the gas-phase reaction GaMe2(NHMe) → GaMe2 + NHMe was studied in a collision-limit estimate on ωB97M-V//PBE0-D3(BJ) (remark: not checked against measurements), where its log10 of an upper bound on the high-pressure rate constant in s⁻¹ (200 °C) equals -20.4, its log10 of an upper bound on the high-pressure rate constant in s⁻¹ (300 °C) equals -13.6 and its log10 of an upper bound on the high-pressure rate constant in s⁻¹ (400 °C) equals -8.7.
the gas-phase reaction AlH2Br → AlHBr + H was studied in a collision-limit estimate on ωB97M(2)//PBE0-D3(BJ) (remark: not checked against measurements), where its log10 of an upper bound on the high-pressure rate constant in s⁻¹ (200 °C) equals -21.8, its log10 of an upper bound on the high-pressure rate constant in s⁻¹ (300 °C) equals -15.0 and its log10 of an upper bound on the high-pressure rate constant in s⁻¹ (400 °C) equals -10.3.
Within a collision-limit estimate on r2SCAN-D4//PBE0-D3(BJ), the gas-phase reaction SeH(CF3) → SeH + CF3 (remark: not checked against measurements) is found to have a log10 of an upper bound on the high-pressure rate constant in s⁻¹ (200 °C) of -10.5, a log10 of an upper bound on the high-pressure rate constant in s⁻¹ (300 °C) of -5.7 and a log10 of an upper bound on the high-pressure rate constant in s⁻¹ (400 °C) of -2.3.
Within a collision-limit estimate on CCSD(T)//PBE0-D3(BJ), the gas-phase reaction Si(NH2)(OMe)3 → Si(OMe)3 + NH2 (remark: not checked against measurements) is found to have a log10 of an upper bound on the high-pressure rate constant in s⁻¹ (200 °C) of -34.8, a log10 of an upper bound on the high-pressure rate constant in s⁻¹ (300 °C) of -25.5 and a log10 of an upper bound on the high-pressure rate constant in s⁻¹ (400 °C) of -19.1.
Within a collision-limit estimate on PBE0-D3(BJ), the gas-phase reaction TeMePh → TeMe + Ph (remark: not checked against measurements; spin-orbit coupling is treated only roughly) is found to have a log10 of an upper bound on the high-pressure rate constant in s⁻¹ (200 °C) of -10.3, a log10 of an upper bound on the high-pressure rate constant in s⁻¹ (300 °C) of -5.3 and a log10 of an upper bound on the high-pressure rate constant in s⁻¹ (400 °C) of -1.8.
Within a collision-limit estimate on ωB97M-V//PBE0-D3(BJ), the gas-phase reaction [LiI]2 → 2 LiI (remark: not checked against measurements) is found to have a log10 of an upper bound on the high-pressure rate constant in s⁻¹ (200 °C) of -4.1, a log10 of an upper bound on the high-pressure rate constant in s⁻¹ (300 °C) of -0.6 and a log10 of an upper bound on the high-pressure rate constant in s⁻¹ (400 °C) of 1.9.
the gas-phase reaction BH2F → BHF + H was studied in a collision-limit estimate on ωB97M-V//PBE0-D3(BJ) (remark: not checked against measurements), where its log10 of an upper bound on the high-pressure rate constant in s⁻¹ (200 °C) equals -31.8, its log10 of an upper bound on the high-pressure rate constant in s⁻¹ (300 °C) equals -23.2 and its log10 of an upper bound on the high-pressure rate constant in s⁻¹ (400 °C) equals -17.2.
the gas-phase reaction Si(NMe2)3(Me-amd) → Si(NMe2)3 + Me-amd (Me-amd: N,N'-dimethylacetamidinato) was studied in a collision-limit estimate on r2SCAN-D4//PBE0-D3(BJ) (remark: not checked against measurements), where its log10 of an upper bound on the high-pressure rate constant in s⁻¹ (200 °C) equals -19.3, its log10 of an upper bound on the high-pressure rate constant in s⁻¹ (300 °C) equals -12.1 and its log10 of an upper bound on the high-pressure rate constant in s⁻¹ (400 °C) equals -7.1.
the gas-phase reaction Pb(OiPr)2 → Pb(OiPr) + OiPr was studied in a collision-limit estimate on CCSD(T)//PBE0-D3(BJ) (remark: not checked against measurements), where its log10 of an upper bound on the high-pressure rate constant in s⁻¹ (200 °C) equals -12.3, its log10 of an upper bound on the high-pressure rate constant in s⁻¹ (300 °C) equals -6.7 and its log10 of an upper bound on the high-pressure rate constant in s⁻¹ (400 °C) equals -2.8.
Within a collision-limit estimate on PBE0-D3(BJ), the gas-phase reaction Li(OiPr) → Li + OiPr (remark: not checked against measurements) is found to have a log10 of an upper bound on the high-pressure rate constant in s⁻¹ (200 °C) of -22.7, a log10 of an upper bound on the high-pressure rate constant in s⁻¹ (300 °C) of -15.9 and a log10 of an upper bound on the high-pressure rate constant in s⁻¹ (400 °C) of -11.1.
Within a collision-limit estimate on ωB97M-V//PBE0-D3(BJ), the gas-phase reaction La(allyl)3 → La(allyl)2 + allyl (remark: not checked against measurements) is found to have a log10 of an upper bound on the high-pressure rate constant in s⁻¹ (200 °C) of -13.8, a log10 of an upper bound on the high-pressure rate constant in s⁻¹ (300 °C) of -8.0 and a log10 of an upper bound on the high-pressure rate constant in s⁻¹ (400 °C) of -3.9.
Within a collision-limit estimate on ωB97M(2)//PBE0-D3(BJ), the gas-phase reaction InH2(OH) → InH2 + OH (remark: not checked against measurements) is found to have a log10 of an upper bound on the high-pressure rate constant in s⁻¹ (200 °C) of -26.0, a log10 of an upper bound on the high-pressure rate constant in s⁻¹ (300 °C) of -18.5 and a log10 of an upper bound on the high-pressure rate constant in s⁻¹ (400 °C) of -13.2.
Within a collision-limit estimate on r2SCAN-D4//PBE0-D3(BJ), the gas-phase reaction Hf(MeCp)Br3 → Hf(MeCp)Br2 + Br (remark: not checked against measurements) is found to have a log10 of an upper bound on the high-pressure rate constant in s⁻¹ (200 °C) of -28.7, a log10 of an upper bound on the high-pressure rate constant in s⁻¹ (300 °C) of -20.7 and a log10 of an upper bound on the high-pressure rate constant in s⁻¹ (400 °C) of -15.1.
the gas-phase reaction SiH2Cl2 → SiHCl2 + H was studied in a collision-limit estimate on CCSD(T)//PBE0-D3(BJ) (remark: not checked against measurements), where its log10 of an upper bound on the high-pressure rate constant in s⁻¹ (200 °C) equals -25.4, its log10 of an upper bound on the high-pressure rate constant in s⁻¹ (300 °C) equals -18.0 and its log10 of an upper bound on the high-pressure rate constant in s⁻¹ (400 °C) equals -12.8.
Within a collision-limit estimate on r2SCAN-D4//PBE0-D3(BJ), the gas-phase reaction Pt(C2H4)(CO)3 → Pt(CO)3 + C2H4 (remark: not checked against measurements; at the collision or kT/h limit) is found to have a log10 of an upper bound on the high-pressure rate constant in s⁻¹ (200 °C) of 13.0.
Within a collision-limit estimate on r2SCAN-D4//PBE0-D3(BJ), the gas-phase reaction Sb(OH)2 → Sb(OH) + OH (remark: not checked against measurements) is found to have a log10 of an upper bound on the high-pressure rate constant in s⁻¹ (200 °C) of -19.4, a log10 of an upper bound on the high-pressure rate constant in s⁻¹ (300 °C) of -13.1 and a log10 of an upper bound on the high-pressure rate constant in s⁻¹ (400 °C) of -8.7.